tetragonal TaW₂ [I4/mmm] by PET-OMat-S (machine-learned potential) -> V/N 17 Å^3/atom